DFT results

* cubic SiP₂: r2SCAN width of the clear window above the lowest plasmon 0.96 eV, width of the hyperbolic range of photon energy 0.00 eV, chroma C* 2, lightness L* 75, redness a* 0.00, yellowness b* -2
* Br1 F1 O1 W1 (Immm, No. 71): r2SCAN+rVV10 width of the clear window above the lowest plasmon 0.81 eV, width of the hyperbolic range of photon energy 2.40 eV, chroma C* 29, lightness L* 71, redness a* 11, yellowness b* 27
* CaAc2Te7 (Pmmn): r2SCAN+rVV10 width of the clear window above the lowest plasmon 0.00 eV, width of the hyperbolic range of photon energy 1.96 eV, chroma C* 42, lightness L* 71, redness a* 16, yellowness b* 39
* lithium zinc silicide (Li₂ZnSi) (P6₃/mmc, No. 194): r2SCAN+rVV10 width of the clear window above the lowest plasmon 0.23 eV, width of the hyperbolic range of photon energy 0.23 eV, chroma C* 9, lightness L* 70, redness a* -3, yellowness b* -8
* strontium copper oxide (Sr₂Cu₃O₅) (Immm, No. 71): r2SCAN width of the clear window above the lowest plasmon 0.57 eV, width of the hyperbolic range of photon energy 2.39 eV, chroma C* 19, lightness L* 66, redness a* -6, yellowness b* 18
* Cs-Rb-Au compound CsRbAu (Pnma, No. 62): r2SCAN width of the clear window above the lowest plasmon 0.00 eV, width of the hyperbolic range of photon energy 0.00 eV, chroma C* 48, lightness L* 54, redness a* 34, yellowness b* 34
* Br1 Cs1 F1 (P4/mmm, No. 123): r2SCAN width of the clear window above the lowest plasmon 4.44 eV, width of the hyperbolic range of photon energy 3.29 eV, chroma C* 1, lightness L* 66, redness a* 0.00, yellowness b* 1
* D022 TaPd₃: r2SCAN width of the clear window above the lowest plasmon 0.00 eV, width of the hyperbolic range of photon energy 0.00 eV, chroma C* 5, lightness L* 78, redness a* 3, yellowness b* -3